Calculated properties

PW91 predicts that Hf₂ZrCN₂ (space group C2/m, no. 12) (ordered C2/m structure) (remark: doubtful: it includes the strain energy of another functional's geometry) has a configurational energy (C2 ordering taken as zero) of -0.878 meV/atom.

DFT (PBEsol) gives TaNbP2 (space group Imm2) a configurational energy (C2 ordering taken as zero) of -0.515 meV/atom.